| Compound | Space group | System | Method | Remark | Defect formation energy [eV] |
|---|---|---|---|---|---|
| monoclinic SnGe11 | No. 6 | point defect Va_Ge[0] (site 4 of 11), 24-atom cell, Sn-rich | GGA-PBEsol | doubtful: a label or description may not fit the structure that was computed | 1.49 |